pair of neutral Ca and Cd atoms in vacuum, lowest electronic state found, head-on collision, by centre-of-mass energy by scalar-relativistic PBE0 (remark: not checked against measurements) => distance of closest approach (at 1000 eV) 0.596 Å, distance of closest approach (at 3000 eV) 0.4057 Å
an isolated pair of neutral Na and Au atoms, lowest electronic state found, head-on collision, by centre-of-mass energy by scalar-relativistic CCSD(T) (remark: not checked against measurements) => distance of closest approach (at 1 eV) 1.831 Å, distance of closest approach (at 3 eV) 1.724 Å, distance of closest approach (at 10 eV) 1.522 Å, distance of closest approach (at 100 eV) 1.016 Å, distance of closest approach (at 300 eV) 0.772 Å, distance of closest approach (at 1000 eV) 0.544 Å
pair of neutral Si and I atoms in vacuum, lowest electronic state found, head-on collision, by centre-of-mass energy by scalar-relativistic ωB97M-V (remark: not checked against measurements) => distance of closest approach (at 1 eV) 1.869 Å, distance of closest approach (at 3 eV) 1.791 Å, distance of closest approach (at 10 eV) 1.624 Å, distance of closest approach (at 30 eV) 1.393 Å, distance of closest approach (at 100 eV) 1.076 Å, distance of closest approach (at 300 eV) 0.808 Å
pair of neutral Sb and Ba atoms in vacuum, lowest electronic state found, head-on collision, by centre-of-mass energy by scalar-relativistic CCSD(T) (remark: not checked against measurements) => distance of closest approach (at 1000 eV) 0.748 Å, distance of closest approach (at 3000 eV) 0.537 Å
an isolated pair of neutral Li and Si atoms, lowest electronic state found, head-on collision, by centre-of-mass energy by scalar-relativistic ωB97M-V (remark: not checked against measurements) => distance of closest approach (at 1000 eV) 0.2049 Å, distance of closest approach (at 3000 eV) 0.1073 Å
homonuclear pair of neutral hydrogen atoms in isolation, lowest electronic state found, head-on collision, by centre-of-mass energy by scalar-relativistic r2SCAN (remark: not checked against measurements) => distance of closest approach (at 1 eV) 0.3918 Å, distance of closest approach (at 3 eV) 0.3585 Å, distance of closest approach (at 10 eV) 0.2852 Å, distance of closest approach (at 30 eV) 0.192 Å, distance of closest approach (at 100 eV) 0.0964 Å
pair of neutral H and V atoms in vacuum, lowest electronic state found, head-on collision, by centre-of-mass energy by scalar-relativistic ωB97M-V (remark: not checked against measurements) => distance of closest approach (at 1000 eV) 0.1444 Å, distance of closest approach (at 3000 eV) 0.0697 Å
pair of neutral Be and Sr atoms in vacuum, lowest electronic state found, head-on collision, by centre-of-mass energy by scalar-relativistic CCSD(T) (remark: not checked against measurements; less sure, as one determinant describes the pair poorly) => distance of closest approach (at 1 eV) 2.552 Å, distance of closest approach (at 3 eV) 2.041 Å, distance of closest approach (at 10 eV) 1.443 Å
pair of neutral Tc and Tl atoms in vacuum, lowest electronic state found, head-on collision, by centre-of-mass energy by scalar-relativistic PBE0 (remark: not checked against measurements) => distance of closest approach (at 300 eV) 0.988 Å, distance of closest approach (at 1000 eV) 0.744 Å, distance of closest approach (at 3000 eV) 0.544 Å
pair of neutral Cl and Pd atoms in vacuum, lowest electronic state found, head-on collision, by centre-of-mass energy by scalar-relativistic r2SCAN (remark: not checked against measurements) => distance of closest approach (at 1000 eV) 0.561 Å, distance of closest approach (at 3000 eV) 0.3836 Å
pair of neutral Sc and Ru atoms in vacuum, lowest electronic state found, head-on collision, by centre-of-mass energy by scalar-relativistic r2SCAN (remark: not checked against measurements) => distance of closest approach (at 1 eV) 1.514 Å, distance of closest approach (at 3 eV) 1.469 Å, distance of closest approach (at 10 eV) 1.368 Å, distance of closest approach (at 30 eV) 1.216 Å, distance of closest approach (at 100 eV) 1.001 Å, distance of closest approach (at 300 eV) 0.799 Å
an isolated pair of neutral Co and As atoms, lowest electronic state found, head-on collision, by centre-of-mass energy by scalar-relativistic ωB97M-V (remark: not checked against measurements) => distance of closest approach (at 1 eV) 1.727 Å, distance of closest approach (at 3 eV) 1.630 Å, distance of closest approach (at 10 eV) 1.450 Å, distance of closest approach (at 30 eV) 1.240 Å, distance of closest approach (at 100 eV) 0.998 Å, distance of closest approach (at 300 eV) 0.782 Å